Simulation summary

[TASK] MoTlOCl4 in C2, +3% uniaxial strain along [001], other dimensions held: magnetization M = 0.14 μB/atom